Computed values

r²SCAN predicts that amorphous Si3N4 on InAlAs2 (remark: a learned potential made the glass; this method failed its lab check) has a gate dielectric density of 2.773 g/cm^3 and a gate dielectric optical permittivity ε_opt of 3.871.
r²SCAN+rVV10 gives a RbI(100) (Fm-3m)/LaAlO₃(11-20) (R-3c) junction a work of interfacial separation of 0.58 J/m^2, a minimum interfacial distance of 2.71 Å and a potential step due to the interface dipole of -0.82 eV.
r²SCAN+rVV10 gives the MoSi₂N₄/PbI₂ vdW heterojunction a binding energy between the layers of 13.12 meV Å⁻², an interlayer distance of 3.517 Å and an interface dipole barrier of -0.052 eV.
r²SCAN with HSE06 band edges gives a Ti₂In₅/SiGe(001) Schottky contact (remark: this method failed its lab check) a ΦBn of 0.62 eV and a ΦBp of 0.42 eV.
r²SCAN predicts that a ZrTe₃/Ge(110) Schottky contact has an interfacial energy σ of 0.77 J/m^2.
r²SCAN predicts that NiGe(212)/Ge(001) interface with interstitial H (1.55×10¹⁴/cm²) (remark: the Fermi level reaches a band edge; an idealized interface; this method failed its lab check) has a Schottky barrier height change for electrons relative to the clean interface of -0.07 eV.
r²SCAN with HSE06's opening gives the amorphous SiO₂/largely crystalline HfO₂ stack with an Ti–V oxide layer, 75% Ti and 25% V (remark: a learned potential made the glass) a theoretical Eg(slab) of 3.489 eV.
r²SCAN with hybrid band edges predicts that a 4H-SiC channel with an amorphous Al₀.₇Y₀.₃O₁.₅ dielectric (remark: a learned potential made the glass; this method failed a lab check: barrier for electrons) has a ΔEc (Al₀.₇Y₀.₃O₁.₅ minus 4H-SiC) of 0.907 eV.
r²SCAN+rVV10 with HSE06 band edges gives I41/a BaMoO4(101) on P63/m Si3N4(11-20) a valence band lineup (BaMoO₄ measured from Si₃N₄) of -2.81 eV and a conduction band lineup (BaMoO₄ measured from Si₃N₄) of -3.08 eV.
r²SCAN predicts that the interface between YSi₃ and amorphous HfO₂ (remark: a learned potential made the glass; this method failed a lab check: effective work function on HfO₂) has a Φm,eff of 3.533 eV.
r²SCAN+rVV10 with HSE06 band edges gives Ta(110) deposited on KBr(110) a ΦBn of 1.71 eV.
r²SCAN+rVV10 predicts that a CaHBr(001) (P4/nmm)/Cu₂GeSe₃(010) (Cc) junction has a work of interfacial separation of 0.22 J/m^2, a minimum interfacial distance of 3.63 Å and a potential step due to the interface dipole of -0.03 eV.
r²SCAN gives substitutional Sn on the Si site at the C49-TiSi₂(131)/Si(111) interface (1.3×10¹⁴/cm²) (remark: a nearly equal site gives another shift; an idealized interface; this method failed its lab check) an interfacial segregation energy (Si bulk reference) of -0.38 eV, a segregation energy from bulk C49-TiSi₂ of -1.08 eV, an E_bulk(impurity in C49-TiSi₂) − E_bulk(impurity in Si) of 0.70 eV and a Schottky barrier height change for electrons relative to the clean interface of -0.16 eV.
r²SCAN+rVV10 with HSE06 band edges gives ZnS(110) (F-43m) on top of Bi₂Se₃O₁₀(100) (C2/c) a valence band lineup (ZnS measured from Bi₂Se₃O₁₀) of 2.02 eV.
r²SCAN gives palladium contact on GaN, Pd(001)/GaN(0001), with zinc on the gallium site at the interface (1.42×10¹⁴/cm²) (remark: the reference site may not be converged; a lone dopant may differ; an idealized interface; this method failed its lab check on Si and Ge) an E_seg (relative to bulk GaN) of -1.00 eV.
r²SCAN with HSE06 band edges gives a Zr₂Si/AlAs(001) Schottky contact (remark: this method failed its lab check) a ΦBn of 0.76 eV and a ΦBp of 1.23 eV.
r²SCAN+rVV10 with HSE06 band edges gives monolayer MoSi₂N₄/NiSi₂(111) (remark: this method failed a lab check: a barrier's change between two contacts, against spectra) a ΦBn of 0.861 eV and a ΦBp of 1.516 eV.
r²SCAN+rVV10 gives a Nb₄N₅(100) (I4/m)/YVO₄(100) (I4₁/amd) junction a minimum interfacial distance of 1.94 Å and a potential step due to the interface dipole of -1.22 eV.
a dielectric-dependent hybrid with spin–orbit coupling gives an YScO₃/CaHfO₃ heterostructure, (001) orientation, at the in-plane lattice constant of CaHfO₃ (remark: this method failed a lab check: barrier for electrons) a conduction band lineup (CaHfO₃ measured from YScO₃) of -0.405 eV.
r²SCAN+rVV10 gives a SrNbO₃(100) (Pnma)/InGaSb₂(100) (P-4m2) [zincblende (110)] junction a minimum interfacial distance of 2.65 Å and a potential step due to the interface dipole of -0.66 eV.
r²SCAN+rVV10 gives a CaZnF₄(001) (I4₁/a)/BN(100) (F-43m) junction a work of interfacial separation of 2.98 J/m^2, a minimum interfacial distance of 1.51 Å and a potential step due to the interface dipole of -2.39 eV.
r²SCAN predicts that the interface between Al₃Os and amorphous SiO₂ (remark: a learned potential made the glass) has a Φm,eff of 3.969 eV, a work function Φ of the detached electrode of 4.038 eV and a work of separation W_sep without relaxation of 1.052 J/m^2.
r²SCAN with hybrid band edges gives a 4H-SiC channel with an amorphous Hf₀.₉Er₀.₁O₁.₉₅ dielectric (remark: a learned potential made the glass; this method failed a lab check: barrier for electrons; 4f levels left out) a ΔEc (Hf₀.₉Er₀.₁O₁.₉₅ minus 4H-SiC) of 0.835 eV.
r²SCAN+rVV10 predicts that a HoMg(100) (Pm-3m)/ErAs(100) (Fm-3m) junction has a work of interfacial separation of 1.60 J/m^2, a minimum interfacial distance of 2.83 Å and a ΔΦ (HoMg relative to ErAs) of -1.04 eV.